Calculated properties

Cr3B5 (P-62m) / r2SCAN / net spin moment 0.00 μB/atom
CoPdPt2 (P4/mmm), (111) surface / RPBE / DFT-RPBE adsorption energy Ead of molecularly adsorbed O2 -0.65 eV
TlLaO3 (P3m1) / HSE06 / calculated smallest valence-to-conduction band separation at the same k-point 1.74 eV
SrLaCrO4 (I4mm), neutral O vacancy (VO), in the oxygen-rich limit / r²SCAN+U / E_form 5.52 eV